With r2SCAN, we obtain for the B20 MnSi (001) surface (6.7 Å film) a DOS near E_F (about ±0.2 eV) of 0.545 states/eV per atom, a spin polarization near the Fermi level of -1.39 % and a largest atomic spin magnetic moment of 3.223 μB.
With r2SCAN+SOC, we obtain for the PtAgCu2 (100) surface [I4/mmm] (8.0 Å film) (remark: doubtful) a DOS near E_F (about ±0.2 eV) of 0.374 states/eV per atom.
With r2SCAN, we obtain for the Sc3IrGa5 (10-10) surface [P-62m] (17.1 Å film) a DOS near E_F (about ±0.2 eV) of 0.489 states/eV per atom.
Calculations on a (100)-cut slab of BaRuIrAs2 (about 8 Å thick, with Co for the outermost Ru) with HSE06 yield a DOS near E_F (about ±0.2 eV) of 0.229 states/eV per atom, a spin polarization near the Fermi level of 8.19 % and a largest atomic spin magnetic moment of 1.938 μB.
With PBEsol, we obtain for the SrLa2 (10-10) surface [P-3m1] (6.6 Å film) a DOS near E_F (about ±0.2 eV) of 1.738 states/eV per atom.
With r2SCAN, we obtain for the PuRu (110) surface [Pm-3m] (14.1 Å film) (remark: doubtful) a DOS near E_F (about ±0.2 eV) of 1.357 states/eV per atom, a spin polarization near the Fermi level of 56.88 % and a largest atomic spin magnetic moment of 5.250 μB.
With BEEF-vdW, we obtain for the (110) surface of FeRh5Ga4 [P4/mmm] (6.3 Å film) a DOS near E_F (about ±0.2 eV) of 0.567 states/eV per atom, a spin polarization near the Fermi level of -20.56 % and a largest atomic spin magnetic moment of 3.220 μB.
Calculations on HfTiAuN [Cmcm] with PBEsol yield a DOS near E_F (about ±0.2 eV) of 0.316 states/eV per atom.